{"compound": "Ag2Au3Sn", "space_group": "C2", "method": "WC", "remark": "doubtful: it includes the strain energy of another functional's geometry", "Ag5Sn–Au5Sn mixing energy (C2/m endmembers as reference) [meV atom⁻¹]": -34.44}